First-principles data

| Compound | Space group | Theory | Result |
|---|---|---|---|
| EuSiF6 | R-3m | r2SCAN meta-GGA | me* (DOS) 0.31 m_0; effective density of states in the conduction band at 300 K 4.4e+18 cm⁻³; splitting between the lowest CB and the next like-spin CB 1.70 eV; energy separation to the opposite-spin conduction band minimum 0.38 eV; spacing between the uppermost valence band and the next one of like spin 0.00 eV |
| Ag2TeO3 | P2_1/c | r2SCAN meta-GGA | me* (DOS) 1.2 m_0; effective density of states in the conduction band at 300 K 3.3e+19 cm⁻³; spacing of the two lowest CBs 0.48 eV; hole effective mass mh* 3.0 m_0; hole DOS mass mdh 2.6 m_0; valence-band effective DOS at 300 K 1.1e+20 cm⁻³ |
| rubidium manganese indium bromide Rb3MnIn3Br8 | R-3m | r2SCAN+U+rVV10 | me* (DOS) 0.51 m_0; effective density of states in the conduction band at 300 K 9.2e+18 cm⁻³; splitting between the lowest CB and the next like-spin CB 0.47 eV; energy separation to the opposite-spin conduction band minimum 0.04 eV; hole effective mass mh* 1.8 m_0; hole DOS mass mdh 5.1 m_0 |
| cesium rubidium manganese bromide CsRbMnBr4 | P2_1/m | r2SCAN+U+rVV10 | me* (DOS) 0.43 m_0; effective density of states in the conduction band at 300 K 7.1e+18 cm⁻³; splitting between the lowest CB and the next like-spin CB 0.21 eV; hole effective mass mh* 1.4 m_0; hole DOS mass mdh 4.2 m_0; valence-band effective DOS at 300 K 2.1e+20 cm⁻³ |
| lithium gadolinium phosphide Li3GdP2 | P-3m1 | r2SCAN meta-GGA | me* (DOS) 1.0 m_0; effective density of states in the conduction band at 300 K 2.6e+19 cm⁻³; splitting between the lowest CB and the next like-spin CB 0.54 eV; hole effective mass mh* 0.47 m_0; hole DOS mass mdh 0.82 m_0; valence-band effective DOS at 300 K 1.9e+19 cm⁻³ |
| Li2CaSnS4 | I-42m | r2SCAN meta-GGA | me* (DOS) 0.97 m_0; effective density of states in the conduction band at 300 K 2.4e+19 cm⁻³; spacing of the two lowest CBs 1.36 eV; hole effective mass mh* 1.2 m_0; hole DOS mass mdh 1.1 m_0; valence-band effective DOS at 300 K 2.9e+19 cm⁻³ |
| cadmium uranium oxide Cd2UO5 | C2/c | r2SCAN meta-GGA | me* (DOS) 30 m_0; effective density of states in the conduction band at 300 K 4.1e+21 cm⁻³; spacing of the two lowest CBs 0.00 eV; hole effective mass mh* 2.9 m_0; hole DOS mass mdh 5.2 m_0; valence-band effective DOS at 300 K 3e+20 cm⁻³ |
| barium calcium cobalt oxide Ba2CaCo2O6 | R-3m | r2SCAN+U | me* (DOS) 41 m_0; effective density of states in the conduction band at 300 K 6.5e+21 cm⁻³; splitting between the lowest CB and the next like-spin CB 0.00 eV; hole effective mass mh* 2.2 m_0; hole DOS mass mdh 5.5 m_0; valence-band effective DOS at 300 K 3.2e+20 cm⁻³ |